Simulation summary

compound; space group; system; method; remark; result
BaRh2P2; I4/mmm; neutral Rh-on-P antisite, 25-atom cell, from the pure elements; DFT (LDA); -; defect formation energy 1.45 eV
In2Al5As6Sb; Cm, no. 8; zinc atom occupying an aluminum lattice site (Zn_Al) (site 1 of 5), sublattice concentration 1/10; DFT-r2SCAN; -; "lattice constant a 18.25 Å; lattice constant b 4.093 Å; lattice constant c 10.18 Å; mean distance from the doped site to its 4 nearest neighbours 2.469 Å; change in volume per atom -0.242 %"
TiRuO3; P21/m, no. 11; platinum atom occupying a titanium lattice site (Pt_Ti), sublattice concentration 1/8; LDA+U; -; "net spin moment of the cell 1.995 μB; largest spin moment on one atom 0.825 μB"
Pd4Sn(100) surface; Fdd2, no. 43; 7.2 Å thick film; HISS; doubtful: it includes the strain energy of another functional's geometry; surface energy 1.05 J/m²
Mg2ScCu(100) surface; I4/mmm, no. 139; 6.7 Å thick film; DFT-r2SCAN; -; surface energy 1.11 J/m²
CaYPt2(110) surface; P4/mmm, no. 123; 7.3 Å thick film; DFT-PBEsol; -; work function 3.37 eV
Rb4SSe; P4/mmm; (101) surface, 18.0 Å film; DFT-r2SCAN; -; electron affinity 0.86 eV
Lu2ZrO5(001) surface; Cmcm, no. 63; 16.1 Å thick film; DFT-r2SCAN; -; surface energy 1.51 J/m²
Au3CuIn; Pmmn, no. 59; -; DFT-r2SCAN; -; "lattice constant a 4.186 Å; lattice constant b 5.557 Å; lattice constant c 7.897 Å; density 13.91 g/cm³; mean distance to the nearest neighbour 2.682 Å; shortest distance between two atoms 2.599 Å"
Y5Ga2Sn; Fmmm, no. 69; cadmium atom occupying a tin lattice site (Cd_Sn), sublattice concentration 1/4; DFT-PBEsol; doubtful: it relaxed to a cell whose proportions differ from the given one's by over 8%; substitution energy 1.68 eV
TiFe2Zn20; Fd-3m, no. 227; -; DFT-r2SCAN; -; calculated band gap 0.00 eV
AgP3O8(110) surface; C2/m, no. 12; 4.1 Å thick film; DFT-r2SCAN; -; electron affinity 3.43 eV